{"formula": "(001)-oriented Fe1 Mg2 O6 Te1 surface", "sg": "P1, No. 1", "case": "Mg-terminated, with 3 O and Te beneath, from the bulk band edges", "xc": "HSE06 hybrid DFT", "electron affinity [eV]": 2.5}
{"formula": "(110)-oriented F6 Mg1 Zn2 surface", "sg": "P42/mnm, No. 136", "case": "terminated by 3 F, with Mg2Zn4F6 beneath, from the bulk band edges", "xc": "r2SCAN meta-GGA", "electron affinity [eV]": 4.0}
{"formula": "Ba2Mn2As2O", "sg": "C2/m", "case": "(001) surface, ending in Ba over As, from the bulk band edges", "xc": "r2SCAN meta-GGA", "electron affinity [eV]": 1.9}
{"formula": "(100)-oriented Ca1 Cr1 O8 P2 surface", "sg": "C2/m, No. 12", "case": "O-terminated, with O beneath, from the bulk band edges", "xc": "HSE06 hybrid DFT", "electron affinity [eV]": 7.0}
{"formula": "(100)-oriented S3 Sb2 surface", "sg": "C2/m, No. 12", "case": "S-terminated, with Sb and 2 S beneath, from the bulk band edges", "xc": "r2SCAN+rVV10", "electron affinity [eV]": 4.3}
{"formula": "(001)-oriented C6 Co1 Cs2 N6 Rb1 surface", "sg": "P21/c, No. 14", "case": "terminated by half a plane of Cs2N2, with C beneath, from the bulk band edges", "xc": "HSE06 hybrid DFT", "electron affinity [eV]": 0.7}
{"formula": "FeSeS", "sg": "Pmn21", "case": "(101) surface, ending in S over Fe, from the bulk band edges", "xc": "r2SCAN meta-GGA", "electron affinity [eV]": 4.1}
{"formula": "α-NbO(PO4)", "case": "(001) facet, terminated by O (out of NbO), with Nb (out of NbO) and 4 O beneath, from the bulk band edges", "xc": "r2SCAN meta-GGA", "electron affinity [eV]": 5.5}
{"formula": "Cu2ZnSiSe2S2", "sg": "C2", "case": "(001) surface, ending in half a plane of Zn over Se, from the bulk band edges", "xc": "HSE06 hybrid DFT", "electron affinity [eV]": 3.7}
{"formula": "(011)-oriented F5 Mn1 surface", "sg": "P21, No. 4", "case": "F-terminated, with F and F beneath, from the bulk band edges", "xc": "r2SCAN+rVV10", "remark": "The electron affinity lies outside the usual range, so it may be wrong", "electron affinity [eV]": 9.2}
{"formula": "Sm2OS2", "sg": "P21/c", "case": "(10-2) surface, ending in S over Sm, from the bulk band edges", "xc": "r2SCAN meta-GGA", "remark": "4f levels left out", "electron affinity [eV]": 2.9}
{"formula": "(310)-oriented Hf1 Nb1 O4 surface", "sg": "I41md, No. 109", "case": "terminated by 2 O, with HfNb beneath, from the bulk band edges", "xc": "r2SCAN meta-GGA", "electron affinity [eV]": 3.9}
{"formula": "(001)-oriented In2 Pb1 S4 surface", "sg": "Pnma, No. 62", "case": "S-terminated, with PbS beneath, from the bulk band edges", "xc": "HSE06 hybrid DFT", "electron affinity [eV]": 4.2}
{"formula": "half-Heusler TiPtGe", "sg": "F-43m", "case": "(110) surface, ending in TiPtGe over TiPtGe, from the bulk band edges", "xc": "r2SCAN meta-GGA", "electron affinity [eV]": 3.5}
{"formula": "(102)-oriented Ga4 Mg1 Mn1 Se8 surface", "sg": "P-4, No. 81", "case": "Se-terminated, with MnGa2Se3 beneath, from the bulk band edges", "xc": "HSE06 hybrid DFT", "electron affinity [eV]": 3.9}
{"formula": "(010)-oriented B9 Cs1 H14 surface", "sg": "P-1, No. 2", "case": "H-terminated, with BH2 beneath, from the bulk band edges", "xc": "r2SCAN meta-GGA", "electron affinity [eV]": 1.8}